Calculated properties

r²SCAN+rVV10 gives the Y<sub>2</sub>C(0001)/Th(111) interface a work of separation (WoS) of 2.10 J/m^2, a shortest interatomic distance across the interface of 3.72 Å and a Φ(Y<sub>2</sub>C) − Φ(Th) of 0.514 eV.
r²SCAN+rVV10 predicts that the Pd(001)–C-terminated WC(0001) (tungsten carbide type) interface has an interfacial cleavage energy of 4.98 J/m^2, a W<sub>ad</sub> (capped at 2γ_metal) of 4.20 J/m^2, a wetting angle θ of 0 deg and an interfacial distance of 1.38 Å.
GW (G0W0 from r²SCAN) gives Cd<sub>9</sub>O<sub>2</sub>S<sub>7</sub> (P-4m2) (start: r²SCAN) a calculated E<sub>gap</sub> of 1.67 eV.
r²SCAN+rVV10 with HSE06 band edges gives YOF(0001) on a Bi<sub>2</sub>O<sub>2</sub>Se(112) substrate, fit 2 a valence band offset of YOF with respect to Bi<sub>2</sub>O<sub>2</sub>Se of -2.36 eV and a conduction band offset of YOF with respect to Bi<sub>2</sub>O<sub>2</sub>Se of 3.36 eV.
r²SCAN gives Nb<sub>2</sub>CoIr<sub>2</sub> (Cmmm) a formation energy from the elements of -0.42 eV per atom.
r²SCAN+rVV10 predicts that the TiO<sub>2</sub>(112) (I4<sub>1</sub>/amd)/Cu<sub>3</sub>NbSe<sub>4</sub>(110) interface has a work of separation (WoS) of 0.454 J/m^2, a shortest interatomic distance across the interface of 1.90 Å and an interface dipole potential of 0.480 eV.
r²SCAN+rVV10 predicts that Fm-3m VH2(111) on Fm-3m SrO(100) (remark: this method failed a lab check: work of separation) has a work of separation (WoS) of 0.662 J/m^2.
r²SCAN+rVV10 gives the SrF<sub>2</sub>(111)/SnS<sub>2</sub>(0001) interface, fit 2 a work of separation (WoS) of 0.224 J/m^2, a shortest interatomic distance across the interface of 2.94 Å and an interface dipole potential of -0.0533 eV.
r²SCAN+rVV10 with HSE06 band edges gives a Fe(110) contact on BP(110), fit 2 (remark: this method failed a lab check: a barrier's change between two metals on one substrate) an E<sub>c</sub> − E<sub>F</sub> at the interface of 1.10 eV and an E<sub>F</sub> − E<sub>v</sub> at the interface of 0.854 eV.
r²SCAN predicts that KY<sub>2</sub>NiC<sub>5</sub> (Pmn2<sub>1</sub>) has a ρ<sub>calc</sub> of 3.83 g/cm^3, an E<sub>hull</sub> (compound itself excluded from the hull) of 145 meV per atom, an atomization energy per atom of 5.95 eV per atom and a total density of states (TDOS) at E<sub>F</sub> of 0.28 per eV per atom.
r²SCAN+rVV10 with HSE06 band edges predicts that CaMoO<sub>4</sub>(001) on a Cu<sub>2</sub>ZnSnS<sub>4</sub>(001) substrate, fit 2 has a valence band offset of CaMoO<sub>4</sub> with respect to Cu<sub>2</sub>ZnSnS<sub>4</sub> of -3.41 eV and a conduction band offset of CaMoO<sub>4</sub> with respect to Cu<sub>2</sub>ZnSnS<sub>4</sub> of 0.0809 eV.
r²SCAN+rVV10 predicts that the cubic CdS(110)/RbDyO<sub>2</sub>(0001) interface has a work of separation (WoS) of 0.268 J/m^2, a shortest interatomic distance across the interface of 3.50 Å and an interface dipole potential of 2.73 eV.
r²SCAN+rVV10 with HSE06 band edges gives R-3m RbLuO2(10-14) on R-3m RbYS2(10-14) a valence band offset of RbLuO<sub>2</sub> with respect to RbYS<sub>2</sub> of -0.419 eV and a conduction band offset of RbLuO<sub>2</sub> with respect to RbYS<sub>2</sub> of 1.53 eV.
r²SCAN+rVV10 with HSE06 band edges gives Fm-3m CdF2(111) on F-43m AlP(111)A, fit 2 a valence band offset of CdF<sub>2</sub> with respect to AlP of -4.41 eV and a conduction band offset of CdF<sub>2</sub> with respect to AlP of -1.45 eV.
a fit to the RPA's screening (on r²SCAN's bands) predicts that KTaO3 (Pm-3m) has a range-separation parameter of 1.40 Å⁻¹.
r²SCAN+rVV10 with HSE06 band edges predicts that Zn<sub>3</sub>Mo<sub>2</sub>O<sub>9</sub>(10-2) on a ZnP<sub>2</sub>(001) substrate has a valence band offset of Zn<sub>3</sub>Mo<sub>2</sub>O<sub>9</sub> with respect to ZnP<sub>2</sub> of -2.29 eV and a conduction band offset of Zn<sub>3</sub>Mo<sub>2</sub>O<sub>9</sub> with respect to ZnP<sub>2</sub> of -0.00795 eV.